Br1 C1 N3 Y2 (Cmmm) by DFT (r2SCAN) => mean Bader basin volume (Y) 13.9 Å³, mean Bader basin volume (C) 6.0 Å³, mean Bader basin volume (N) 15.9 Å³, mean Bader basin volume (Br) 31.2 Å³
Ta5W4Fe (P4/mmm) by DFT (r2SCAN) => mean Bader basin volume (Ta) 14.8 Å³, mean Bader basin volume (W) 18.7 Å³, mean Bader basin volume (Fe) 14.8 Å³
Au2TeSe (Cm) by r2SCAN+rVV10 => mean Bader basin volume (Au) 24.3 Å³, mean Bader basin volume (Te) 26.8 Å³, mean Bader basin volume (Se) 23.4 Å³
Cu1 Ir1 Rh1 Sn1 (F-43m) by DFT (r2SCAN) => mean Bader basin volume (Rh) 15.9 Å³, mean Bader basin volume (Ir) 18.6 Å³, mean Bader basin volume (Cu) 10.6 Å³, mean Bader basin volume (Sn) 13.7 Å³
BaMgSb2 (I4/mmm) by r2SCAN+rVV10 => mean Bader basin volume (Ba) 29.0 Å³, mean Bader basin volume (Mg) 7.3 Å³, mean Bader basin volume (Sb) 45.9 Å³
Ag1 O4 Pu1 (C2/m) by r2SCAN+U => mean Bader basin volume (Ag) 15.8 Å³, mean Bader basin volume (Pu) 14.3 Å³, mean Bader basin volume (O) 13.4 Å³
FeSb (Pmma) by r2SCAN+rVV10 => mean Bader basin volume (Fe) 12.4 Å³, mean Bader basin volume (Sb) 26.9 Å³
Li2 Np1 S4 Sc1 (P2/m) by DFT (r2SCAN) => mean Bader basin volume (Li) 3.9 Å³, mean Bader basin volume (Sc) 10.4 Å³, mean Bader basin volume (Np) 19.9 Å³, mean Bader basin volume (S) 30.1 Å³
Al1 Ba2 S4 (P2_1/m) by r2SCAN+rVV10 => mean Bader basin volume (Ba) 26.0 Å³, mean Bader basin volume (Al) 5.2 Å³, mean Bader basin volume (S) 32.0 Å³
La3 Rh1 Sn1 (Amm2) by DFT (r2SCAN) => mean Bader basin volume (La) 26.6 Å³, mean Bader basin volume (Rh) 29.4 Å³, mean Bader basin volume (Sn) 45.0 Å³
In1 Pd5 Y2 Zn2 (P4/mbm) by DFT (r2SCAN) => mean Bader basin volume (Y) 15.1 Å³, mean Bader basin volume (Pd) 20.6 Å³, mean Bader basin volume (Zn) 12.8 Å³, mean Bader basin volume (In) 18.7 Å³
As1 In1 Pt5 (P4/mmm) by DFT (r2SCAN) => mean Bader basin volume (Pt) 17.9 Å³, mean Bader basin volume (In) 12.8 Å³, mean Bader basin volume (As) 12.5 Å³
Ti1 W1 (P2_1/m) by DFT (r2SCAN) => mean Bader basin volume (Ti) 11.2 Å³, mean Bader basin volume (W) 21.1 Å³
Ag1 Ba1 Lu1 Se3 (Cmcm) by r2SCAN+rVV10 => mean Bader basin volume (Ag) 19.7 Å³, mean Bader basin volume (Ba) 26.6 Å³, mean Bader basin volume (Lu) 14.7 Å³, mean Bader basin volume (Se) 31.7 Å³
In1 Ni1 Sc1 Te3 (Cmcm) by r2SCAN+rVV10 => mean Bader basin volume (Ni) 15.0 Å³, mean Bader basin volume (Sc) 11.5 Å³, mean Bader basin volume (In) 24.1 Å³, mean Bader basin volume (Te) 34.7 Å³
SeO2 (P41212) by DFT (r2SCAN) => mean Bader basin volume (Se) 14.0 Å³, mean Bader basin volume (O) 15.1 Å³